Q: What does r²SCAN+rVV10 give for a Si dangling bond (backed by one Ge, one O and one Si) near the interface of SiO2 on Si0.5Ge0.5(001) strained to Si (0.7 Å into the Si0.5Ge0.5 from interface 2, total charge 0, reaction: Si• + H2O → Si-OH + H) (remark: one path at one site in one model; the released atom ends up bonded, not free; the bonds that change differ from those named; only one step of a longer route, starting from an intermediate; not checked against measurements)?
A: The reverse barrier is 0.83 eV.

Q: What does HSE06 give for a Si dangling bond back-bonded to three Si atoms near the HfO₂/Si(001) interface (0.7 Å into the Si from interface 2, the lower (001) face of Si against HfO2, total charge -1, reaction: Si-H + H in a bond of the channel → bare Si + H2) (remark: one path at one site in one model; the atom ends bonded to another, not bare; only one step of a longer route, starting from an intermediate; the products have a lower arrangement; this method missed its lab check)?
A: The reverse barrier is 0.80 eV and the reaction energy (final less initial state) is 0.18 eV.

Task: estimate the HSE06-D3(BJ)//r²SCAN+rVV10 result for the reaction GeH4(g) → GeH3* + H* (dissociative adsorption) at the two atoms of one dimer (bare As and bare As) on bare c(4×4)β-reconstructed GaAs(001) surface (for the centre dimer of a block in a cell of 1.28 nm²) (remark: r2SCAN+rVV10 missed its lab check on barriers; other bonds change too).
Answer: reverse barrier 0.92 eV

Q: What does RPBE//r²SCAN+rVV10 give for the etch step *AlF2 + *N + HF(g) + H2O(g) → *AlF2-F + *N-H + H2O(g) (HF splitting its H-F bond over AlF2 and N, with H2O as the proton's relay) on AlN(0001), with three F for every four top Al atoms (cell area 1.00 nm²) (remark: not checked against measurements; a barrierless path may exist; a higher saddle may lie on the way; a lower path may exist; other bonds change too; the polar slab has an unscreened field; the product isn't quite the equation's; the saddle covers only a later part of the step; the saddle covers only part of the step)?
A: The reverse barrier (from the adsorbed products) is 1.05 eV.

Task: estimate the r2SCAN result for an O vacancy in the near-interface region of crystalline monoclinic HfO₂(001) on amorphous SiO₂ (0.5 Å into the monoclinic HfO2 from interface 2, total charge 0, reaction: the O vacancy + H2 → 2 H on its cations) (remark: one path at one site in one model; not checked against measurements).
Answer: reverse barrier 2.51 eV

Task: estimate the HSE06-D3(BJ)//r²SCAN+rVV10 with a ωB97M-V cluster correction result for the etch step (*Ge)2(*GeCl)SiCl + Cl(g) → (*Ge)2SiCl2 + *GeCl• (Cl• breaking the Si-Ge dimer bond, from the Si side) on Si₀.₅Ge₀.₅(100)-(2×1) surface, each dimer atom capped by one Cl (one Si at the site coordinated before the step to Cl at 2.04 Å and Ge at 2.38, 2.39 and 2.46 Å, 1.22 nm² simulation cell) (remark: r2SCAN+rVV10 missed its lab check on barriers; its electronic state is in doubt; one random arrangement of the alloy; semilocal DFT tends to lower or remove radicals' barriers).
Answer: reverse barrier 0.62 eV

Task: estimate the HSE06 result for an O monovacancy near the interface of ZnO(11-20) capped with amorphous Al₂O₃ (5.5 Å into the ZnO from interface 1, total charge +2, reaction: H in the O vacancy + H on a nearby anion → the vacancy + H2) (remark: one path at one site in one model; not checked against measurements).
Answer: reverse barrier 0.40 eV

Q: What does r²SCAN+rVV10 give for a Si dangling bond bonded to three C atoms near the interface between nitrided SiO₂ and the polar faces of 4H-SiC (0.7 Å into the 4H-SiC from interface 1, the Si face, (0001), of 4H-SiC against nitrided SiO2, total charge 0, reaction: Si• + H2S → Si-SH + H) (remark: one path at one site in one model; the bonds that change differ from those named; the end was held apart, and is no minimum; a doubtful saddle; no saddle lies above both ends; not checked against measurements)?
A: The reverse barrier is 0.00 eV.

Q: What does rev-vdW-DF2//r²SCAN+rVV10 give for the etch step CF4(g) → CF3 (on 1 O and 1 Ti) + F (on 1 Ti), with the surface's Ti-O parted (CF4 breaking its C-F bond) on bare anatase TiO₂(001) (1.28 nm² supercell) (remark: not checked against measurements; a higher saddle may lie on the way; the saddle covers only a later part of the step; the saddle covers only part of the step; the surface is metastable, as it has a lower form)?
A: The reverse barrier is 3.77 eV.

Task: estimate the RPBE//r²SCAN+rVV10 result for the reaction O-H* + SiMe2(NMe2)2 → O-SiMe2(NMe2)* + HNMe2 (first ligand exchange) on m-HfO₂(-111) surface with mixed hydroxylation, 2.3 bridging and 2.3 terminal OH per nm² (1.31 nm² supercell) (remark: r2SCAN+rVV10 missed its lab check on barriers; a higher saddle may lie on the way; a lower path may exist; other bonds change too; the barrier may be largely the molecule's release from another site).
Answer: reverse barrier (largest rise from a minimum to a saddle) 1.48 eV

Q: What does r2SCAN give for the arsenic dangling bond backed by two gallium atoms in the vicinity of the interface of Al₂O₃ with arsenic-terminated GaAs(001) (0.7 Å into the GaAs from interface 1, the upper As-terminated (001) face of GaAs against Al2O3, total charge 0, reaction: As-H + H′2 → As-H′ + HH′) (remark: one path at one site in one model; an end point may not be fully relaxed; more than one step, with one saddle converged; the path dips below its end; not checked against measurements)?
A: The reverse barrier is 1.11 eV.

Task: estimate the HSE06-D3(BJ)//r²SCAN+rVV10 with a ωB97M-V cluster correction result for the etch step (*Ge)GeF3 + HF(g) + HF(g) → *GeH + GeF4(g) + HF(g) (HF breaking the last Ge-Ge back bond, with a second HF as the proton's relay; once the site has reacted with 2 HF) on Ge(111) with a monolayer of H (one on each outermost Ge atom) (cell area 1.25 nm²) (remark: r2SCAN+rVV10 missed its lab check on barriers; may include the relief of strain in an etched pit; other bonds change too).
Answer: reverse barrier (from an intermediate) 1.13 eV

Task: estimate the RPBE//r²SCAN+rVV10 result for the etch step *Al + *OH + HBr(g) → *Al-Br + H2O(g) (HBr turning OH into H2O) on hydroxylated α-Al2O3(0001), with 5.1 terminal OH and 5.1 bridging OH per nm² (1.37 nm² cell) (remark: not checked against measurements; a barrierless path may exist; a higher saddle may lie on the way; other bonds change too; the saddle covers only a later part of the step; the saddle covers only part of the step).
Answer: reverse barrier (from the adsorbed products) 0.03 eV

Q: What does r²SCAN+rVV10 give for the reaction OH* + EtSH → SEt* + H2O (surface group's replacement) on hydroxylated wurtzite ZnO(0001), with 5.6 bridging OH per nm² (1.08 nm² cell) (remark: not checked against measurements; a higher saddle may lie on the way; the polar slab has an unscreened field; the product isn't quite the equation's; the saddle covers only a later part of the step; the saddle covers only part of the step)?
A: The reverse barrier (from the adsorbed products) is 0.01 eV.

Task: estimate the RPBE//r²SCAN+rVV10 result for the etch step (*N)2(*NH)SiF + HF(g) + NH3(g) → (*N)(*NH)SiF2 + *NH + NH3(g) (HF breaking the Si-N back bond (to *N), with NH3 as the proton's relay) on β-phase Si₃N₄(0001) with mixed surface termination, 6.0 NH₂ plus 6.0 NH per nm² (1.50 nm² supercell) (remark: r2SCAN+rVV10 missed its lab check on barriers; a higher saddle may lie on the way; the saddle covers only a later part of the step; the saddle covers only part of the step).
Answer: reverse barrier (from the adsorbed products) 0.07 eV

Q: What does HSE06 give for a dangling bond on an As atom bonded to two Ga atoms and one In atom close to the In₀.₅Ga₀.₅As(110)/Al₂O₃ interface (1.0 Å into the In0.5Ga0.5As from interface 1, the upper (110) face of In0.5Ga0.5As against Al2O3, total charge 0, reaction: As• + H2O → As-OH + H) (remark: one path at one site in one model; the released atom ends up bonded, not free; an end point may not be fully relaxed; the climb out of an intermediate well exceeds this barrier; more than one step, with one saddle converged; not checked against measurements)?
A: The reverse barrier is 0.38 eV.

Task: estimate the HSE06 result for vacant N site near the boundary between SiO₂ and GaN(1-100) (6.2 Å into the GaN from interface 1, total charge +1, reaction: the N vacancy + H2 → 2 H on its cations) (remark: one path at one site in one model; not checked against measurements).
Answer: reverse barrier 1.93 eV

Q: What does HSE06 give for an O vacancy near the interface of SiO2 on Si0.75Ge0.25(001) strained to Si (5.7 Å into the amorphous SiO2 from interface 1, total charge 0, reaction: Si-Si + NH3 → Si-NH2 + H-Si) (remark: one path at one site in one model; an end point may not be fully relaxed; may include a change elsewhere in the stack; not checked against measurements)?
A: The reverse barrier is 2.21 eV.

Task: estimate the HSE06-D3(BJ)//r²SCAN+rVV10 result for the reaction In-O-H* + SiH3(NiPr2) → In-O-SiH3* + HNiPr2 (next cycle's ligand exchange; following O-H* + InMe3 → O-InMe2* + CH4 and then O-InMe2* + H2O → O-InMe(OH)* + CH4 and then O-InMe(OH)* + H2O → O-In(OH)2* + CH4; the grafted In is bonded to one O and one OH of the surface) on OH-terminated α-cristobalite SiO₂(101) with 4.9 OH nm⁻² as single silanols (cell area 1.63 nm²) (remark: r2SCAN+rVV10 missed its lab check on barriers; a barrierless path may exist; a lower path may exist; other bonds change too; the starting surface has a lower form).
Answer: reverse barrier (from the adsorbed products) 1.55 eV and overall barrier (largest rise from any state to a later one, desorption included) 1.34 eV

Q: What does HISS give for a Si dangling bond back-bonded to three Si atoms near the SiO₂/Si(001) interface (model 3) (0.8 Å into the Si from interface 2, total charge 0, reaction: Si• + H2O → Si-OH + H) (remark: one path at one site in one model; the bonds that change differ from those named; the released atom ends up bonded, not free; the products have a lower arrangement; not checked against measurements)?
A: The reverse barrier is 1.07 eV.

Q: What does rev-vdW-DF2//r²SCAN+rVV10 give for the reaction AlCl3(g) → AlCl2* + Cl* (dissociative adsorption) at the two atoms of one dimer (bare Si and bare Si) on otherwise H-covered 3C-SiC(001)-2×1 (1.52 nm² supercell) (remark: r2SCAN+rVV10 missed its lab check on barriers; a higher saddle may lie on the way; the saddle covers only a later part of the step; the saddle covers only part of the step)?
A: The reverse barrier is 0.10 eV.

Q: What does RPBE//r²SCAN+rVV10 give for the etch step *Ga + *OH + HF(g) + NH3(g) → *Ga-F + H2O(g) + NH3(g) (HF turning OH into H2O, with NH3 as the proton's relay) on OH/H₂O-terminated GaN(0001) (3:1 ratio, one ligand on every top Ga) (1.05 nm² supercell) (remark: not checked against measurements; a barrierless path may exist; a higher saddle may lie on the way; the polar slab has an unscreened field; the saddle covers only a later part of the step; the saddle covers only part of the step; the saddle may be that of another motion; the surface is metastable, as it has a lower form)?
A: The reverse barrier (from an intermediate) is 0.24 eV.